Computed values

1. Hf4ZnSn (space group P4/mmm), 1 + 1 superlattice: vdW-DF3-opt1 D(E) averaged from about 0.4 eV below to about 0.4 eV above EF 0.672 states/eV per atom